DFT results

According to LAK, MgBe2P2 (space group P-3m1) has a ΔEf of -0.5 eV per atom. At the GGA-PBE level, AlNbC2 (space group #187) (remark: doubtful: it includes the strain energy of another functional's geometry) shows a ΔEf of 0.1 eV per atom. Experiment gives TaAl (phase not stated) a formation enthalpy of -19.2 kcal/mol (298 K). According to GGA-PBEsol, TaAl (space group P4/mmm) has a ΔEf of -0.2 eV per atom. At the MACE-MPA-0 (machine-learned potential) level, TaW2 (space group #139) shows a ΔEf of -0.1 eV per atom. At the DFT-LDA level, LiNiBC (space group P4/nmm) shows a ΔEf of 0.5 eV per atom. At the WC level, ordered Hf0.25Zr0.75N (space group #123) shows a ΔEf of -2.2 eV per atom. According to optB88-vdW, Ru4Al3Si (space group #229) (remark: doubtful: it includes the strain energy of another functional's geometry) has a ΔEf of -0.6 eV per atom. According to RPBE, Hf2NbCN2 (space group #164) (remark: doubtful: it includes the strain energy of another functional's geometry) has a ΔEf of -1.3 eV per atom. At the GGA-PBEsol level, AgCuIn (space group #216) shows a ΔEf of 0.1 eV per atom. At the PET-MAD-S 1.6 (machine-learned potential) level, Al4P3As (space group R3m) shows a ΔEf of -0.7 eV per atom. At the vdW-DF-cx level, Ti2HfCN2 (space group #139) shows a ΔEf of -1.8 eV per atom. According to DFT-LDA, SrPd2P2 (space group #139) has a ΔEf of -0.9 eV per atom. According to DFT-LDA, CaYGeH (space group #187) has a ΔEf of -0.6 eV per atom. Experiment gives Zr2Si (I4/mcm) a formation enthalpy of -210 kJ/mol (298 K). At the GGA-PBE level, Zr2Si (space group #140) shows a ΔEf of -0.8 eV per atom. According to SevenNet-0 (machine-learned potential), Ti2AlC MAX phase (space group P63/mmc) has a ΔEf of -0.8 eV per atom. In experiments on MgH2O2 (P-3m1), the formation enthalpy is -925 kJ/mol (trigonal). At the DFT-LDA level, brucite MgH2O2 shows a ΔEf of -2.1 eV per atom.